According to r2SCAN+rVV10, N2H4 on a free-standing WS2 monolayer (coverage 0.72 per nm², intact) has a shortest non-bonded adsorbate N to surface S distance of 3.28 Å, a largest-magnitude change in N-N bond length on adsorption (signed) of -0.004 Å and a largest change in N–H bond distance upon adsorption of 0.003 Å.